DFT results

[Au(C2O4)(OH)(H2O)] species in an aqueous medium, square planar, singlet, ligand bound by 2 carboxyl O; ligand, in any protonation state: oxalate; B3LYP-D4/C-PCM with no outer waters; length of the shortest bond between Au and a carboxyl O of the ligand 1.981 angstrom; d_max(Au–O_carboxyl) 2.027 angstrom; Au–O(hydroxo) bond length 1.966 angstrom; Au–OH2 bond length 2.059 angstrom